Crystal	Symmetry	Case	Method	Remark	Result
TiRhCoZn	F4̄3m	pressure: 20 GPa	PBEsol	-	computed VBM–CBM gap 0.00 eV
MgAg₂GeSe₄	I4̄2m	at the lattice parameters of MgAg₂SnSe₄	r2SCAN	without LO-TO splitting	highest-frequency Γ mode without LO–TO splitting 271 cm⁻¹
Ca2SbBr	P4/mmm	-	AM05	doubtful: the gap is so narrow that the bands may be crossed or inverted	computed VBM–CBM gap 0.05 eV
In₅Cu	P3̄m1	-	r²SCAN+SOC	-	enthalpy of formation 0.06 eV per atom